Simulation summary

r2SCAN predicts that Ba2GeO4 (P2_1/m) has a b-axis electron effective mass of 0.41 m0, a mn* at 7° to the bc-plane normal of 0.45 m0 and an electron m* at 7° relative to the c axis of 0.52 m0. r²SCAN+U predicts that Mn4MgO8 (C2/m) has an electron m* at 7° relative to the c axis of 1.0 m0, a mn* at 7° to the bc-plane normal of 5.8 m0 and a b-axis electron effective mass of 8.2 m0. r2SCAN predicts that Dy2W3O12 (C2/c) has a mn* at 6° to the bc-plane normal of 1.8 m0, a b-axis electron effective mass of 2.8 m0 and an electron m* at 6° relative to the c axis of 5.3 m0. r²SCAN+rVV10 predicts that Sn2PaRb3S6 (C2/m) has an electron mass parallel to the a-axis of 28 m0 and a b-axis electron effective mass of 40 m0. r2SCAN predicts that CrNa2KH6 (P2_1/c) has a b-axis electron effective mass of 0.48 m0, an electron mass parallel to the a-axis of 0.89 m0 and an out-of-plane (⊥ ab) electron effective mass m* of 1.3 m0. r²SCAN+rVV10 gives artroeite (PbAlO2H2F3) a mn* at 4° to the bc-plane normal of 0.75 m0, an electron effective mass at 8° from the b axis of 0.80 m0 and an electron effective mass me* at 8° from the (001) normal of 1.9 m0. r2SCAN predicts that MgCaS2 (P4/mmm) has an in-plane electron effective mass m*ab of 0.40 m0 and an electron effective mass along c of 0.32 m0. r²SCAN+rVV10 predicts that C4H11NO4 (Pca21) has an electron effective mass along c of 4.8 m0, an electron mass parallel to the a-axis of 7.7 m0 and a b-axis electron effective mass of 9.1 m0.